gas-phase reaction GaMe2(CH2Ph) → GaMe2 + CH2Ph
functional: ωB97M-V//PBE0-D3(BJ)
remark: not checked against measurements
bond strength as the dissociation enthalpy at T = 298 K: 265.3 kJ/mol
reaction Gibbs free energy at 298 K and 1 bar: 214 kJ/mol
reaction Gibbs free energy at 500 K and 1 bar: 176 kJ/mol
reaction Gibbs free energy at 700 K and 1 bar: 138 kJ/mol

GaN (wurtzite), Hf content 6.25% of cation sites, compensating cation vacancies 2.08% of cation sites, fully relaxed, one Ga44Hf3N48 SQS, lowest unconstrained polarization switching pathway found for 48 f.u.
functional: DFT-PBEsol
remark: not checked against measurements
polarization reversal barrier: 98.5 meV per formula unit

cubic GaAs (gallium arsenide) (F-43m), tensile axis ∥ [111], all other σ_ij = 0
functional: DFT-r2SCAN
energy relative to the unstrained structure at 1% tensile strain: 1.0 meV per atom
energy relative to the unstrained structure at 2.5% tensile strain: 6.1 meV per atom
energy relative to the unstrained structure at 5% tensile strain: 23.6 meV per atom
energy relative to the unstrained structure at 7.5% tensile strain: 50.9 meV per atom
energy relative to the unstrained structure at 10% tensile strain: 86.4 meV per atom
energy relative to the unstrained structure at 12.5% tensile strain: 127.9 meV per atom

Ru(CH2C(CH)CH2)(CO)3(a) → Ru(CO)3(a) + CH2C(CH)CH2(a) on ruthenium (10-11)
functional: RPBE//rev-vdW-DF2
remark: this method puts whole depositions too far uphill; a ligand is bound by another atom than usual
Δ_rE for separately adsorbed species: 0.15 eV

a free-standing (101) film of 5 cation layers cut from tetragonal (P42/nmc) HfO2, indexed on a 3.6 × 3.6 × 5.2 Å cell, with 4 × (O added as a peroxide) on each face per 45 Å² cell
functional: r2SCAN+rVV10
remark: not checked against measurements; the film left that phase as it relaxed, and what it became depends on the search
mean cation–O bond length for 3-coordinate O on the lower-vacuum-level side: 2.09 angstrom
average QTAIM atomic charge of O coordinated to 3 cations at the surface with the lower vacuum level: -1.29 e
mean cation–O bond length for 4-coordinate O on the lower-vacuum-level side: 2.17 angstrom
average QTAIM atomic charge of O coordinated to 4 cations at the surface with the lower vacuum level: -1.34 e
mean bond length of peroxide O bound to 2 cations (at the face with the lower vacuum level): 2.19 Å
mean Bader charge of peroxide O bound to 2 cations (at the face with the lower vacuum level): -0.65 e

gaseous SnMe2(NH2)2, name: diamidodimethyltin
functional: binary-encounter-Bethe (BEB) theory on Hartree-Fock orbitals with an ωB97M-V threshold
remark: not checked against measurements
total electron ionization (EI) cross-section maximum: 14.9 Å²
electron energy at the peak of the ionisation cross section: 72 eV

AlN(0001) slab in which three of every four top aluminum atoms carry NH2 and the fourth carries NH3, reaction N-H* + MoCl5 → N-MoCl4* + HCl, surface cell area 1.00 nm²
functional: r2SCAN+rVV10
remark: not checked against measurements; other bonds change too; the polar slab has an unscreened field
E(adsorbed products) − E(separated reactants): -2.22 eV
ΔE_rxn (separated reactants → separated products): -1.78 eV
product desorption energy: 0.43 eV

aqueous [TaOF3(OH)(H2O)]⁻, distorted octahedral, singlet
functional: ωB97M-V/SMD//B3LYP-D4 with no outer waters
HOMO eigenvalue: -10.812 eV
energy of the lowest unoccupied molecular orbital (which may be diffuse): 0.832 eV
continuum solvation energy: -327.1 kJ/mol
molecular dipole moment referenced to the center of mass: 10.94 D

(001)-oriented Si with an otherwise H-saturated 2×1 surface reconstruction, reaction SnH2* → Sn* + H2(g) (elimination from an adsorbed fragment; the group's H leaves with one of its own H atoms) bridging neighbouring atoms of two dimers in one row (Si and Si), cell area 2.36 nm²
functional: transition-state theory on RPBE//r2SCAN+rVV10
remark: not checked against measurements
log₁₀ k at 400 °C (barrier crossing, k in s⁻¹): 2.5
log₁₀ k at 600 °C (barrier crossing, k in s⁻¹): 5.0
log₁₀ k at 800 °C (barrier crossing, k in s⁻¹): 6.6
log₁₀ k at 1000 °C (barrier crossing, k in s⁻¹): 7.7

single Cr atom on freestanding pristine monolayer PtSe2 in the 1T phase
functional: rev-vdW-DF2 on r2SCAN+rVV10 geometries
remark: not checked against measurements; may not be converged; a trap on the path costs more to leave; assumes that the spin changes freely
permeation barrier across the sheet, referenced to the landing site: 0.12 eV

alpha-tin monoxide (P4/nmm), Ta_Sn
functional: DD-RSH-CAM + a hydrogenic model with r2SCAN's band mass
remark: an unsure finite-size correction; spin-orbit coupling matters here, and is left out; less sure for a partly filled d or f shell; the host's gap may be too wide; this method missed its lab check
charge-state transition level (1+/0) referenced to the VBM: 0.49 eV
charge-state transition level (1+/0) under the CBM: 0.01 eV

H at an interstitial site in amorphous In-Zn oxide (In:Zn = 5:1 at. ratio), 174-atom model no. 1, E_F = E_CBM, chemical potential from ½H2
functional: HISS
remark: a learned potential made the glass; the activation energy is too high, to judge by measurements
sum of the lowest formation energy and the long-range migration barrier, charge +1: 0.01 eV

low quartz (silica), Cu_i–N_O center, charge +2, spin 1, about C1 symmetry, nucleus: Si with 3 O at 1.57 to 1.64 Å and 1 N at 1.77 Å, 1.77 Å from the atom with the most spin, mean of 2 alike
functional: DFT-HSE06
remark: the isotropic part lacks core polarization
²⁹Si isotropic hyperfine coupling constant: 16.0 MHz
b(²⁹Si) (A∥ = a + 2b): -0.47 MHz

cubic C (carbon) (Fd-3m), glide on (111) with slip vector 1/6[11-2], glide set, p = 2×10²⁰ cm⁻³
functional: LDA on r2SCAN geometries
remark: not checked against measurements
unstable stacking fault energy γ_usf with relaxation only normal to the slip plane: 5621 mJ/m²
GSFE at full slip (normal relaxation only): 267 mJ/m²

Cu on Zr's site in amorphous Ni50Zr50, mean over sites
functional: DFT-r2SCAN
remark: this method missed its lab check; a learned potential made the glass; only 1 site gave a value; sites were chosen for an easy hop of the host's atom
Q − Q_self for the vacancy hop, with Zr as the self-diffusing atom (barrier difference less binding): 0.43 eV

gaseous Rh(PH3)⁻, anion of: (phosphine)rhodium
functional: ωB97M-V//ωB97X-D3(BJ)
remark: a ground state's spin is unsure; more diffuse functions might bind the anion more
multiplicity of the most stable spin state: 3

Zn2SnO4 (P4122), Cl on O's site, on the 8d site with 3 Zn + 1 Sn neighbours at a mean 2.04 Å
functional: DFT-r2SCAN
shortest Cl–Zn bond length, q = +1: 2.36 angstrom
magnitude of the Cl displacement from its lattice site for defect charge +1: 0.33 angstrom

cubic Pt (platinum) (Fm-3m), H_i, in equilibrium with H2 at 1 bar, compound phases excluded
functional: RPBE on rescaled r2SCAN geometries
remark: run without spin, though r2SCAN would give the crystal moments
log10 of the equilibrium concentration of dissolved H in atoms per host atom at 100 °C: -11.1
log10 of the equilibrium concentration of dissolved H in atoms per host atom at 400 °C: -7.2
log10 of the equilibrium concentration of dissolved H in atoms per host atom at 800 °C: -5.3

aqueous reaction Si(OH)3-OB(OH)3⁻ + HF (Si–O cleavage, cluster model of borosilicate glass), 3 additional explicit H₂O, etchant at 1 mol L⁻¹, associative reaction path
functional: ωB97M-V/SMD//B3LYP-D4
remark: this method missed its lab check
ΔE_el(separated reactants → reactant complex): -72.5 kJ/mol
TS1 electronic energy relative to infinitely separated reactants (Si-F bond forming, H transferring): -7.2 kJ/mol
ΔE_elec of the intermediate (adduct) vs. separated reactants: -66.1 kJ/mol
relative electronic energy of TS2 (Si-O scission, separated reactants as zero): -57.5 kJ/mol
electronic energy of the product complex relative to the isolated reactants: -69.5 kJ/mol

gas-phase reaction Hf(NMe2)4 + H2O → Hf(NMe2)3(OH) + HNMe2
functional: r2SCAN-D4//PBE0-D3(BJ)
remark: not checked against measurements; the reactants first form a complex; the barrier from the reactants' complex may be much higher
one-step activation enthalpy at 298 K relative to the separated reactants: -33.2 kJ/mol

CrB-type strontium monogermanide, structure optimized with r2SCAN, axes chosen so that b > a > c
functional: r2SCAN+SOC
ballistic-limit conductance per cross-sectional area, current crossing the (111) plane: 0.213 ×10¹⁵ S/m²

iPrOH adsorbed on bare monoclinic ZrO2(-111), molecular adsorption, coverage 0.75 nm⁻²
functional: RPBE-D3//r2SCAN+rVV10
adsorption energy, negative when adsorption is favourable: -1.25 eV

polar orthorhombic (Pca21) Hf0.5Zr0.5O2 with In on 3.12% of the cation sites and Ta on 3.12% of the cation sites, stress-free, one quasi-random Hf15Zr15InTaO64 cell, lowest unconstrained path found for polarization reversal in 32 formula units
functional: r2SCAN+rVV10
transition-state volume per cation: 33.50 Å^3
computed energy band gap (at the transition state): 4.42 eV

clean Si0.75Ge0.25(001)-2×1, band of the twist of SiH2 bonded to two Si (mixed with the wag of SiH2 bonded to two Si; one mode per cell) at the reacting site after the step Si2H6(g) → Si2H5* + H* (at the two atoms of one dimer (bare Si and bare Si)), 2.4 nm² surface cell
functional: DFT-PBEsol
remark: not checked against measurements; the product may have lower forms; rough, from few k-points
IR intensity per cell summed over both in-plane directions: 150 km/mol